Calculated properties

According to r2SCAN, monoclinic MgAg2Zn2Ga2 in C2/m has an average Mg Bader charge of 1.57 e, an average Ag Bader charge of -0.50 e, an average Zn Bader charge of 0.12 e and an average Ga Bader charge of -0.41 e.
At the r2SCAN level, rhombohedral Bi6SbO12 in R-3 shows a mean atomic volume of 15.3 Å³/atom.
According to r2SCAN+rVV10, C10H13NaO9 in P-1 has a hydrostatic pressure coefficient of the energy gap of 15.4 meV/GPa, a theoretical slope of Eg versus the natural logarithm of volume of -0.22 eV, a theoretical rate of change of the minimum vertical gap with the natural logarithm of volume of -0.23 eV and a bulk modulus (K) of 14.3 GPa.
At the r2SCAN level, tetragonal HfAg4Zn5 in P4/mmm shows a hyperbolic bandwidth of 0.00 eV and a mean imaginary dielectric constant ε₂ due to interband transitions at wavelengths of 800 to 2500 nm of 49.
At the r2SCAN level, monoclinic FeCu5 in C2/m shows a second-order elastic constant C44 of 28.7 GPa, a second-order elastic constant C55 of 83.7 GPa, a second-order elastic constant C66 of 77.3 GPa, a second-order elastic constant C15 of -26.3 GPa, a second-order elastic constant C25 of 11.4 GPa and a second-order elastic constant C35 of 14.8 GPa.
At the r2SCAN+rVV10 level, monoclinic TlCuSbSe3 in P21/m shows a closest Cu–Se contact distance of 2.44 Å, a closest Sb–Se contact distance of 2.79 Å and a closest Tl–Se contact distance of 3.25 Å.
At the r2SCAN level, cubic Hf6SnBi in Pm-3 shows a mean Bader basin volume V_Bader of Hf of 19.6 Å3, a mean Bader basin volume V_Bader of Sn of 28.5 Å3 and a mean Bader basin volume V_Bader of Bi of 29.6 Å3.
At the r2SCAN level, orthorhombic Pd3Pt2Zn3 in Immm shows a mean imaginary dielectric constant ε₂ due to interband transitions at wavelengths of 800 to 2500 nm of 35.
According to r2SCAN+rVV10 shifted to the HSE06 gap, tetragonal Mg2TeSe in I-42d has a direct absorption edge (α = 1 μm⁻¹) of 3.39 eV, a theoretical E_onset − Eg of 0.12 eV, a direct absorption edge (α = 10 μm⁻¹) of 4.24 eV, an α at 589 nm (direct transitions only) of 0.00 per μm and an ideal solar conversion efficiency of a 0.5 micron thick PV cell without phonon-assisted absorption of 1.9 %.
According to r2SCAN, rhombohedral VMn11Ga2Al2 in R-3m (remark: metallic, and in good metals electrons carry most of the heat) has a K/μ of 1.70, a longitudinal elastic wave velocity (vl) of 5.25 km/s, a speed of sound (transverse waves) of 3.02 km/s, a Debye-averaged speed of sound of 3.35 km/s, a Debye temperature of 409 K and a lower limit of lattice thermal conductivity of 1.1 W/(m K).
According to r2SCAN+U+rVV10, monoclinic CuCdBr4 in P21/c has an E_above_hull of 28 meV atom⁻¹ and a volumetric mass density of 5.18 g/cm3.
At the r2SCAN+rVV10 level, monoclinic LiTl3S2 in C2/m shows a mean Bader basin volume V_Bader of Li of 3.7 Å3, a mean Bader basin volume V_Bader of Tl of 31.6 Å3 and a mean Bader basin volume V_Bader of S of 30.4 Å3.
According to r2SCAN+U, rhombohedral CsCrF6 in R-3m has an average Cs Bader charge of 0.97 e, an average Cr Bader charge of 2.49 e and an average F Bader charge of -0.58 e.
According to r2SCAN+rVV10, orthorhombic Cs2PbI3Cl in Immm has a mean atomic volume of 48.1 Å³/atom.
According to r2SCAN+rVV10 shifted to the HSE06 gap, Cs3Na3CdCl8 in R-3m has a long-wavelength refractive index of 1.62, a clamped-ion dielectric permittivity ε(∞) of 2.63, an index of refraction n for 589 nm light of 1.64, a birefringence in the long-wavelength limit of 0.013, a birefringence (λ = 589 nm) of 0.014 and an Abbe number (νd) of 45.
At the r2SCAN shifted to the HSE06 gap level, orthorhombic Rb4Zn2SnGe in Amm2 shows a refractive index na at 589 nm of 3.98, a refractive index at 589 nm for light polarized along b of 3.61 and a RI at 589 nm (along c) of 5.09.